Computed values

The reaction N-AlMe2* + NH2 → N-AlMe(NH2)* + Me (ligand's substitution by a radical; following N-H* + AlMe3 → N-AlMe2* + CH4; the grafted Al is bonded to one N and one NH2 of the surface) on AlN(10-10), with one NH2 on each top Al and one H on each top N (0.93 nm² cell) was studied in r2SCAN+rVV10, where its d(Al-N) of the new bond, product equals 1.84 Å.
Within r2SCAN+rVV10, the reaction N-H* + AlMe2(OiPr) → N-AlMe(OiPr)* + CH4 (first ligand exchange) on NH-terminated TiN(111) with NH at every N site of the next layer (A = 0.93 nm² per surface cell) is found to have a d(Al-N) of the new bond, product of 1.88 Å.